In2Ga7Sn (space group Cmmm); r²SCAN; width of the hyperbolic region 0.00 eV; absorptive part ε_2 of the interband dielectric function averaged from 800 to 2500 nm 92